vdW-DF-cx predicts that tin sulfide (Sn2S3) (C2/m, No. 12) has an electronic DOS in a window of about ±0.4 eV centered on the Fermi energy of 0.368 states/eV per atom.

r2SCAN+rVV10 predicts that the Ta-Co-Al compound TaCo3Al2 (P4/mmm, No. 123) has an electronic DOS in a window of about ±0.4 eV centered on the Fermi energy of 0.494 states/eV per atom.

r2SCAN+SOC predicts that La1 Sb1 Se1 Y1 (P2/m, No. 10) has an electronic DOS in a window of about ±0.4 eV centered on the Fermi energy of 0.420 states/eV per atom and an E_mix (ref. La2SbSe and Y2SbSe, both R-3m) of 36.95 meV per atom.

BEEF-vdW gives cubic perovskite BaNbO3 (Pm-3m) an electronic DOS in a window of about ±0.4 eV centered on the Fermi energy of 0.277 states/eV per atom.

LDA gives the Fe-Pt-Al compound Fe2Pt2Al (C2/m, No. 12) an electronic DOS in a window of about ±0.4 eV centered on the Fermi energy of 0.882 states/eV per atom, a spin polarization P close to the Fermi level of -37.36 % and a largest local magnetic moment (spin contribution) of 2.455 μB.

r2SCAN gives the Ta-Co-Ir compound Ta10CoIr (C2/m, No. 12) an electronic DOS in a window of about ±0.4 eV centered on the Fermi energy of 0.694 states/eV per atom, a spin polarization P close to the Fermi level of 4.37 %, a Γ-point frequency of the computational cell's topmost phonon branch of 198.5 cm⁻¹, a largest local magnetic moment (spin contribution) of 1.452 μB and an E_mix (ref. Ta5Ir and Ta5Co, both Cmmm) of 3.012 meV per atom.

PBEsol predicts that the Ta-V-Pd compound TaV3Pd4 (I4mm, No. 107) has an electronic DOS in a window of about ±0.4 eV centered on the Fermi energy of 0.926 states/eV per atom, a Γ-point frequency of the computational cell's topmost phonon branch of 260.7 cm⁻¹ and an E_mix (ref. TaPd and VPd, both P4/nmm) of 19.45 meV per atom.

PBEsol gives zirconium vanadium chromium germanide (Zr4V3CrGe4) (C2/m, No. 12) an electronic DOS in a window of about ±0.4 eV centered on the Fermi energy of 0.529 states/eV per atom.

r2SCAN gives C1 Si6 Sn1 (Pmm2, No. 25) an electronic DOS in a window of about ±0.4 eV centered on the Fermi energy of 0.097 states/eV per atom, a Γ-point frequency of the computational cell's topmost phonon branch of 647.9 cm⁻¹ and an E_mix (ref. SnSi3 and CSi3, both Pmmn) of 145.9 meV per atom.

r2SCAN predicts that Mo3 S4 Te4 Ti1 (P3m1, No. 156) (+1% uniaxial strain along [11-20]) has an electronic DOS in a window of about ±0.4 eV centered on the Fermi energy of 0.317 states/eV per atom.

r2SCAN predicts that Zr4Si3Ge (Pm) has an electronic DOS in a window of about ±0.4 eV centered on the Fermi energy of 0.290 states/eV per atom, a Γ-point frequency of the computational cell's topmost phonon branch of 389.8 cm⁻¹ and an E_mix (ref. ZrSi and ZrGe, both Pnma) of 4.062 meV per atom.

optB88-vdW predicts that La2NiIr (Cm) has an electronic DOS in a window of about ±0.4 eV centered on the Fermi energy of 1.057 states/eV per atom and an E_mix (ref. LaIr and LaNi, both R-3m) of -54.48 meV per atom.

r2SCAN+SOC gives the Mg-Zn-Cd-Hg compound Mg4ZnCd3Hg4 (P-43m, No. 215) an electronic DOS in a window of about ±0.4 eV centered on the Fermi energy of 0.369 states/eV per atom.

r2SCAN+rVV10 predicts that barium iron bismuth oxide (Ba3FeBi2O9) (P-3m1, No. 164) (+2.25% shear strain between [11-20] and [1-100]) has an electronic DOS in a window of about ±0.4 eV centered on the Fermi energy of 0.083 states/eV per atom, a spin polarization P close to the Fermi level of -21.58 % and a largest local magnetic moment (spin contribution) of 3.859 μB.

LDA gives tantalum boride (TaB2) (P6_3/mmc, No. 194) an electronic DOS in a window of about ±0.4 eV centered on the Fermi energy of 0.105 states/eV per atom.

PBEsol+SOC predicts that nickel aluminum carbide (Ni8Al3C) (P422, No. 89) has an electronic DOS in a window of about ±0.4 eV centered on the Fermi energy of 0.689 states/eV per atom.

PBEsol predicts that calcium tantalum oxide (Ca3TaO4) (P2/c, No. 13) has an electronic DOS in a window of about ±0.4 eV centered on the Fermi energy of 0.157 states/eV per atom.

LDA gives Ba2AuCuAs2 (Amm2) an electronic DOS in a window of about ±0.4 eV centered on the Fermi energy of 0.160 states/eV per atom.

HSE06 predicts that Zn2Pb2BiAsSb2 (P1) has an electronic DOS in a window of about ±0.4 eV centered on the Fermi energy of 0.084 states/eV per atom and an E_mix (ref. ZnPbAsSb and ZnPbBiSb, both Cc) of 4.749 meV per atom.

mBEEF gives platinum indium gallium germanide (Pt4InGa3Ge4) (P-43m, No. 215) an electronic DOS in a window of about ±0.4 eV centered on the Fermi energy of 0.298 states/eV per atom.

MS-PBEl gives Zr2Zn (C2/m) an electronic DOS in a window of about ±0.4 eV centered on the Fermi energy of 0.880 states/eV per atom.

r2SCAN predicts that the Ta-Zr-Nb compound Ta4ZrNb (P2/m, No. 10) has an electronic DOS in a window of about ±0.4 eV centered on the Fermi energy of 1.348 states/eV per atom, a Γ-point frequency of the computational cell's topmost phonon branch of 176.3 cm⁻¹ and an E_mix (ref. Ta2Nb and Ta2Zr, both I4/mmm) of 30.98 meV per atom.

r2SCAN+rVV10 gives tungsten tantalum carbide (WTaC2) (P-3m1, No. 164) (on the lattice of TiTaC2) an electronic DOS in a window of about ±0.4 eV centered on the Fermi energy of 0.388 states/eV per atom.

PBEsol gives Ge1 Sc4 Si3 Ti4 (I4mm, No. 107) an electronic DOS in a window of about ±0.4 eV centered on the Fermi energy of 0.913 states/eV per atom, a Γ-point frequency of the computational cell's topmost phonon branch of 338.6 cm⁻¹ and an E_mix (ref. ScTiSi and ScTiGe, both P4/nmm) of -0.114 meV per atom.